First-principles data

According to ωB97M-V//ωB97X-D3(BJ), the gas-phase dissociative electron attachment e⁻ + TiMe → Ti⁻ + CH3 (remark: not checked against measurements) has a thermochemical threshold energy at 0 K of 2.05 eV.
At the CCSD(T)//ωB97X-D3(BJ) level, the process MoOClBr(g) + e⁻ → MoOCl(g) + Br⁺(g) + 2e⁻ (remark: not checked against measurements; some of this molecule's thresholds have a large triples correction) shows a thermochemical threshold energy at 0 K of 15.41 eV.
According to B2GP-PLYP-D3(BJ)//ωB97X-D3(BJ), the gas-phase dissociative electron attachment e⁻ + Mg(NMe2)(OH) → Mg(OH)⁻ + NMe2 (remark: not checked against measurements) has a thermochemical threshold energy at 0 K of 1.79 eV.
According to PBE0-D3(BJ)//ωB97X-D3(BJ), the electron-induced heterolytic cleavage CCl2I2 → CClI2⁺ + Cl⁻ in the gas phase (remark: not checked against measurements) has a thermochemical threshold energy at 0 K of 6.86 eV.
At the B2GP-PLYP-D3(BJ)//ωB97X-D3(BJ) level, the electron-induced heterolytic cleavage TeO(OH)2 → Te(OH)2⁺ + O⁻ in the gas phase (remark: not checked against measurements) shows a thermochemical threshold energy at 0 K of 11.05 eV.
According to PBE0-D3(BJ)//ωB97X-D3(BJ), the gas-phase ion-pair formation e⁻ + GeH3(NHtBu) → GeH2(NHtBu)⁺ + H⁻ + e⁻ (remark: not checked against measurements) has a thermochemical threshold energy at 0 K of 9.06 eV.
At the B2GP-PLYP-D3(BJ)//ωB97X-D3(BJ) level, the process InH3(C2H4)(g) + e⁻ → InH2(C2H4)(g) + H⁺(g) + 2e⁻ (remark: not checked against measurements) shows a thermochemical threshold energy at 0 K of 16.50 eV.
According to r²SCAN-D4//ωB97X-D3(BJ), the gas-phase dissociative ionization e⁻ + AlMe2I → AlMeI⁺ + CH3 + 2 e⁻ (remark: not checked against measurements) has a thermochemical threshold energy at 0 K of 10.01 eV.
At the CCSD(T)//ωB97X-D3(BJ) level, the gas-phase dissociative ionization e⁻ + IrBr(CO)3 → IrBr(CO)2⁺ + CO + 2 e⁻ (remark: not checked against measurements) shows a thermochemical threshold energy at 0 K of 10.81 eV.
At the ωB97M-V//ωB97X-D3(BJ) level, the gas-phase dissociative electron attachment e⁻ + SeHBr → SeH + Br⁻ (remark: not checked against measurements) shows a thermochemical threshold energy at 0 K of -1.24 eV.
According to ωB97M-V//ωB97X-D3(BJ), the gas-phase dissociative electron attachment e⁻ + NbMe → Nb + CH3⁻ (remark: not checked against measurements) has a thermochemical threshold energy at 0 K of 2.47 eV.
At the r²SCAN-D4//ωB97X-D3(BJ) level, the reaction LaI2(OH)(g) + e⁻ → LaI2⁻(g) + OH(g) (remark: not checked against measurements) shows a thermochemical threshold energy at 0 K of 3.95 eV.
At the ωB97M-V//ωB97X-D3(BJ) level, F atom elimination from InF(OH)2 upon gas-phase electron capture to leave the In(OH)2⁻ anion (remark: not checked against measurements) shows a thermochemical threshold energy at 0 K of 2.20 eV.
At the ωB97M-V//ωB97X-D3(BJ) level, the gas-phase ion-pair formation e⁻ + NEtMe → MeN=CH2⁺ + CH3⁻ + e⁻ (parent molecule: ethylmethylaminyl radical) (remark: not checked against measurements) shows a thermochemical threshold energy at 0 K of 9.97 eV.
According to ωB97M-V//ωB97X-D3(BJ), neutral loss of CO on electron ionization of gaseous Rh(CO)(N2) (products: Rh(N2)⁺ + CO + 2 e⁻) (remark: not checked against measurements; unsure, as CCSD(T) disagrees) has a thermochemical threshold energy at 0 K of 9.10 eV.
According to r²SCAN-D4//ωB97X-D3(BJ), the gas-phase dissociative electron attachment e⁻ + Ru(dmbd) → Ru⁻ + dmbd (dmbd: 2,3-dimethylbutadiene) (remark: not checked against measurements; an atom's spin-orbit lowering may be too small) has a thermochemical threshold energy at 0 K of 1.70 eV.
According to r²SCAN-D4//ωB97X-D3(BJ), the gas-phase dissociative electron attachment e⁻ + TeMe(CF3) → TeMe⁻ + CF3 (remark: not checked against measurements) has a thermochemical threshold energy at 0 K of 0.48 eV.
According to r²SCAN-D4//ωB97X-D3(BJ), the gas-phase dissociative ionization e⁻ + InBr3(thf) → InBr3⁺ + THF + 2 e⁻ (thf: tetrahydrofuran) (remark: not checked against measurements) has a thermochemical threshold energy at 0 K of 11.09 eV.
At the PBE0-D3(BJ)//ωB97X-D3(BJ) level, the gas-phase dissociative electron attachment e⁻ + tBuF → CH3CFCH3 + CH3⁻ (parent molecule: tert-butyl fluoride) (remark: not checked against measurements) shows a thermochemical threshold energy at 0 K of 3.70 eV.
At the PBE0-D3(BJ)//ωB97X-D3(BJ) level, the gas-phase dissociative ionization e⁻ + Co(EtCp)H → Co(EtCp) + H⁺ + 2 e⁻ (remark: not checked against measurements) shows a thermochemical threshold energy at 0 K of 16.64 eV.
At the r²SCAN-D4//ωB97X-D3(BJ) level, the gas-phase ion-pair formation e⁻ + SiCl(OMe) → Si(OMe)⁺ + Cl⁻ + e⁻ (remark: not checked against measurements) shows a thermochemical threshold energy at 0 K of 7.43 eV.
According to PBE0-D3(BJ)//ωB97X-D3(BJ), the gas-phase dissociative electron attachment e⁻ + Ti(MeCp)Br3 → TiBr3⁻ + MeCp (remark: not checked against measurements) has a thermochemical threshold energy at 0 K of 0.91 eV.
At the CCSD(T)//ωB97X-D3(BJ) level, the gas-phase dissociative ionization e⁻ + BMe(PH3) → B(PH3)⁺ + CH3 + 2 e⁻ (remark: not checked against measurements; a ground state's spin is unsure) shows a thermochemical threshold energy at 0 K of 10.22 eV.
According to ωB97M-V//ωB97X-D3(BJ), the gas-phase dissociative ionization e⁻ + AlMe(iBu) → Al(iBu) + CH3⁺ + 2 e⁻ (remark: not checked against measurements) has a thermochemical threshold energy at 0 K of 11.58 eV.
According to r²SCAN-D4//ωB97X-D3(BJ), the process SnF3I(g) + e⁻ → SnF3(g) + I⁺(g) + 2e⁻ (remark: not checked against measurements) has a thermochemical threshold energy at 0 K of 12.80 eV.
According to ωB97M-V//ωB97X-D3(BJ), the process TiH4(g) + e⁻ → TiH3(g) + H⁺(g) + 2e⁻ (remark: not checked against measurements) has a thermochemical threshold energy at 0 K of 15.71 eV.
At the r²SCAN-D4//ωB97X-D3(BJ) level, the gas-phase dissociative ionization e⁻ + GaMe2(OH2) → GaMe(OH2) + CH3⁺ + 2 e⁻ (remark: not checked against measurements) shows a thermochemical threshold energy at 0 K of 11.67 eV.
According to B2GP-PLYP-D3(BJ)//ωB97X-D3(BJ), the gas-phase dissociative ionization e⁻ + InH2(OiPr) → InH2 + OiPr⁺ (rearranged) + 2 e⁻ (remark: not checked against measurements) has a thermochemical threshold energy at 0 K of 9.07 eV.
According to PBE0-D3(BJ)//ωB97X-D3(BJ), the gas-phase dissociative ionization e⁻ + HfF3(NH3) → HfF3⁺ + NH3 + 2 e⁻ (remark: not checked against measurements) has a thermochemical threshold energy at 0 K of 8.94 eV.
At the ωB97M-V//ωB97X-D3(BJ) level, the gas-phase dissociative electron attachment e⁻ + WO2Me → WO2⁻ + CH3 (remark: not checked against measurements) shows a thermochemical threshold energy at 0 K of 1.24 eV.
According to r²SCAN-D4//ωB97X-D3(BJ), the process SbFBr2(g) + e⁻ → SbFBr(g) + Br⁺(g) + 2e⁻ (remark: not checked against measurements) has a thermochemical threshold energy at 0 K of 14.77 eV.
At the PBE0-D3(BJ)//ωB97X-D3(BJ) level, dissociative electron capture by gaseous WCl2Br3 to give WClBr3 + Cl⁻ (remark: not checked against measurements) shows a thermochemical threshold energy at 0 K of -0.80 eV.